{"compound": "bare (100) face of TiN", "system": "surface Ti atom (bonded to 5 N, and to I of the adsorbate; level with the adsorbate-free surface's top heavy atom; one of 4 alike) beside intact adsorbed SiI4, surface concentration Γ = 0.86 nm⁻²", "method": "r2SCAN ΔSCF on r2SCAN+rVV10 geometries", "remark": "its lab check passed, but had no case like this; partly dissociated, with a bond stretched by over 18%; at best metastable, as a reacted form is lower", "core-level Ti 2p3/2 binding-energy shift (relative to the substrate's own line) [eV]": 0.34, "initial-state part of the Ti 2p3/2 shift (relative to the substrate's own line) [eV]": 0.43, "final-state (screening) part of the Ti 2p3/2 shift (relative to the substrate's own line) [eV]": -0.09}